Si_In-substituted γ-InSe (R3m) at an Si fraction of 3.12% on the In site, 5.3×10²⁰ cm⁻³, bulk layered crystal, periodic array of neutral dopants, site beside 3 Se and 1 In (in its layer's upper half, along z), at the undoped r2SCAN+rVV10 lattice, site symmetry 3m, no spin-orbit coupling | HSE06 on r²SCAN+rVV10 geometries (remark: not checked against measurements; another form is close in energy, and other methods may prefer it) | doped-to-undoped band velocity ratio at the Fermi surface, corrected for supercell band folding: 0.94 | spectral weight of the band crossing EF after unfolding: 94 % | Si character of the band at the Fermi surface: 2.3 % | wavefunction weight of the undoped band on the replaced atom at kF: 1.3 %
protolytic elimination of C2H6 from Ga(C2H5)(NH2)2 + NH3 to form Ga(NH2)3 in the gas phase | transition-state theory with Eckart tunneling on CCSD(T)//ωB97X-D3(BJ) (remark: the same calculation in ωB97M-V missed its lab check on rates; its basis overbinds saddles with such heavy atoms, so the barrier is probably too low) | common logarithm of the high-pressure limiting rate coefficient in cm³ molecule⁻¹ s⁻¹ at 100 °C: -28.6 | common logarithm of the high-pressure limiting rate coefficient in cm³ molecule⁻¹ s⁻¹ at 200 °C: -25.7 | common logarithm of the high-pressure limiting rate coefficient in cm³ molecule⁻¹ s⁻¹ at 300 °C: -23.6 | common logarithm of the high-pressure limiting rate coefficient in cm³ molecule⁻¹ s⁻¹ at 400 °C: -22.1
reaction Ru(dmbd)(CO)3* → Ru(CO)3* + dmbd* on Ru(10-15) precovered with 11.8 H per nm², 1.69 nm² cell, dmbd: 2,3-dimethylbutadiene | rev-vdW-DF2 (remark: this method missed its lab check on clean surfaces' barriers; DFT didn't follow the whole path) | transition-state level on the energy profile, with the gas-phase reactant as zero: -2.10 eV
hexagonal lanthanum oxide, C_O, net spin 0 μB at charge +6 and 1 μB at charge +5, in a metastable form at charge +6 | HISS (remark: one charge is never the lowest (negative U); an unsure charge correction; other motions may carry the capture; the carrier moves to other atoms on the way, and a lower barrier may exist; such barriers missed their lab check, and real ones can be far lower) | Marcus barrier for electron capture in charge state +6: 0.02 eV